First-principles data

compound & case & theory & remark & result \\
\hline
InGaZnO4 (amorphous) & O atom (bonded to 1 In, 1 Ga and 2 Zn; 3.24 Å from the defect) at interstitial H (charge -1; as H on metal; nearest metals Zn at 1.6 Å, In at 1.9 Å, Zn at 2.6 Å, Ga at 3.0 Å and In at 3.3 Å) & LAK on r²SCAN geometries & such values missed their lab check; a learned potential made the glass; usually not the lowest form at this charge & ¹⁷O quadrupole coupling C_Q (eQV_zz/h) -3.47 MHz \\
homolytic cleavage of the Pd–Cl bond in gaseous PdCl & - & ωB97M-V//ωB97X-D3(BJ) & not checked against measurements & bond dissociation energy (BDE) at 0 K 2.80 eV \\
amorphous Al2O3 surface bearing 7.2 OH groups per nm² & tricarbonyl(cycloheptatriene)molybdenum adsorbed on a full inhibitor layer of ethanol (bound by EtOH + OH* → C2H5O* + H2O; 5.4 per nm²), less one molecule per cell,, A = 1.11 nm² per cell & HSE06-D3(BJ)//r²SCAN+rVV10 & not checked against measurements; one patch of a glass that a learned potential made; the slab has a lower form & adsorption energy for molecular (undissociated) adsorption, negative if favourable -0.95 eV \\
amorphous In-Ga oxide (In:Ga = 2:1) & O atom (bonded to 3 In and 1 Ga; 2.35 Å from the defect) at an O vacancy (charge +2; the missing O was bonded to 3 In and 1 Ga; nearest metals In at 2.1 Å, Ga at 2.1 Å, In at 2.4 Å, In at 2.7 Å and Ga at 3.1 Å) & LAK on r²SCAN geometries & such values missed their lab check; a learned potential made the glass & ¹⁷O quadrupole coupling C_Q (eQV_zz/h) -3.06 MHz \\
single Fe atom on freestanding 1T-PtSe2 monolayer with one Se vacancy in the top Se layer & - & RPBE on r²SCAN+rVV10 geometries & not checked against measurements; an electronic state is unsure; from below, a trap on the path costs more to leave; assumes that the spin changes freely; leaving the opening costs more & through-layer migration barrier for an atom landing on the upper face, relative to its landing site 1.45 eV; Eb(bottom→top) through the sheet, referenced to the landing site 0.45 eV \\
gaseous GeH(NMe2)⁻ & doublet, anion of: (dimethylamido)hydridogermanium & ωB97X-D3(BJ) & - & central atom–ligand distance d(Ge–H) 1.616 Å; R_Ge–N 1.934 Å; H–Ge–N angle 93 degrees \\
intermediate in the aqueous cleavage of the Si-Si bond of SiH(SiH3)(OH)-SiH3 (a cluster model of silicon) by HF & 3 further explicit waters, etchant at 1 mol/L, associative path; at this point: adduct & B3LYP-D4/C-PCM & - & interatomic distance r(Si-Si) for the bond to the departing group 2.349 Å; new Si–F bond length 1.944 Å; angle subtended at the central atom by the added group and the leaving group 87 degrees \\
gas-phase DEA reaction NbF4(NCO) + e⁻ → NbF3(NCO)⁻ + F & - & r²SCAN-D4//ωB97X-D3(BJ) & not checked against measurements; a ground state's spin is unsure & thermochemical threshold at 0 K 3.83 eV \\
a shorted capacitor of polar (Pca21) Hf0.5Zr0.5O2 (001) between Ni(001) electrodes & 8 cation planes thick, ordered alloy, fcc Ni strained to fit the film, abrupt single-domain model, polarization counted from cubic fluorite & r²SCAN+rVV10 & not checked against measurements & polarisation perpendicular to the film for its central atomic structure at E = 0, relative to Fm-3m fluorite 58.9 μC/cm²; displacement field D in the middle of the film 59.4 μC/cm²; mid-film strain along the film normal, referenced to bulk with identical in-plane lattice constants -0.3 %; average out-of-plane polar cation–anion displacement in the bulk 0.29 Å \\
aqueous oxidation of the Ge-H bond of GeH(GeH3)2-H (a cluster model of germanium) by peracetic acid with HF & 3 additional explicit water molecules, 1 M preassociated etchant, single-step oxidation & ωB97M-V/C-PCM//B3LYP-D4 & this method missed its lab check & G_rel of the reactant complex (RC) at 25 °C, with the infinitely separated reactants set to zero 40.9 kJ/mol; G_rel of the product complex (25 °C, reference: infinitely separated reactants) -333.0 kJ/mol \\
the gas-phase reaction Si(CH3)3(N(CH3)2) → Si(CH2)(CH3)(N(CH3)2) + CH4 & - & PBE0-D3(BJ) & - & ν‡ (magnitude of the imaginary frequency) 1308 cm^-1; C-H bond length in the transition state (breaking bond) 1.672 Å; Si-C bond length in the transition state (breaking bond) 2.234 Å; r(C···H) of the newly forming bond in the transition structure 1.334 Å \\
CH3OH(a) → CH3(a) + OH(a), RhAl(110), Al/Rh termination & - & rev-vdW-DF2 & this method missed its lab check & forward activation barrier from the adsorbed reactant 1.43 eV; apparent activation barrier, referenced to the gas-phase reactant 0.72 eV \\
Mn_W–V_Se complex in free-standing monolayer 2H-WSe2 & - & rev-vdW-DF2 & its spin or shape changed in this method; not checked against measurements & Eb for neutral defects (positive means attraction) 0.71 eV \\
bare Mo(110) & Mo(CO)6 adsorbed on a full inhibitor layer of butylamine (bound by BuNH2 → C4H10N* + ½ H2; 5.9 per nm²), 1.54 nm² cell & r²SCAN+rVV10 & not checked against measurements & adsorption energy for molecular (undissociated) adsorption, negative if favourable -0.40 eV \\
the reaction COOH* → CO* + OH* on Si-terminated tetragonal MoSi2(112) & - & harmonic transition-state theory on RPBE//rev-vdW-DF2 & - & log10 of the forward rate coefficient in s⁻¹ at 200 °C 9.0; log10 of the forward rate coefficient in s⁻¹ at 300 °C 9.9; log10 of the forward rate coefficient in s⁻¹ at 400 °C 10.6; log10(k_rev/s⁻¹) at 300 °C, per site at unit coverages -0.1 \\
second transition state in the aqueous cleavage of the Si-Si bond of SiF-Si across the dimer of a nine-atom cage cut from Si(100) and capped with H (a cluster model of silicon) by water & 3 further explicit waters, in pure water, direct path with no adduct; at this point: 2 H transfers & B3LYP-D4/C-PCM & - & interatomic distance r(Si-Si) for the bond to the departing group 3.935 Å; imaginary-mode frequency νi (magnitude) 974 cm^-1 \\